Simulation summary

## pentatungsten trisilicide (I4/mcm, #140)
PBEsol + defect scattering theory results
remark: not checked against measurements; spin-orbit coupling would change it
residual resistivity per at.% of excess W (dilute limit, with W on Si's site as the compensating defect, at the 8h Si site): 55.1 μΩ cm
residual resistivity per at.% of excess Si (dilute limit, with W vacancy as the compensating defect, at the 4b W site): 121 μΩ cm